Calculated properties

crystal; space group; measured; method; compression modulus [GPa]
inverse spinel magnesium gallium oxide; Imma; MgGa2O4 (spinel, Fd-3m): bulk modulus 192 GPa (single crystal, 298 K, calculated from measured stiffnesses); DFT (r2SCAN); 197
Ca₃Ga₃Rh; Imm2; -; DFT (r2SCAN); 46
KTa2Se4; Pm; -; DFT (PBEsol); 38
N₅Zr₆; C2/m; -; DFT (r2SCAN); 227